formula  symmetry  system  method  defect formation energy [eV]
SrAuSi3  I4mm  neutral Sr vacancy, Sr-rich  r2SCAN  3.19
RuMgO$_4$  P2/c, no. 13  neutral O vacancy defect (v$_{\mathrm{O}}$), O-rich  r2SCAN  1.79
BiInS3  P21/m  neutral S vacancy, S-rich  r²SCAN+rVV10  1.49
SnAg$_3$Te$_4$  I-42m, no. 121  neutral Ag vacancy defect (v$_{\mathrm{Ag}}$), Ag-rich  r2SCAN  0.89
AlIn$_3$O$_6$  R-3, no. 148  neutral O vacancy defect (v$_{\mathrm{O}}$), O-rich  r2SCAN  4.60
Hg2CdI6  C2/c  neutral I vacancy, I-rich  r²SCAN+rVV10  1.67
Hf$_3$Sc$_5$N$_8$  R-3m, no. 166  neutral N vacancy defect (v$_{\mathrm{N}}$), N-rich  r2SCAN  4.53
SnTiS$_2$  R-3m, no. 166  neutral Sn vacancy defect (v$_{\mathrm{Sn}}$), Sn-rich  r2SCAN  0.30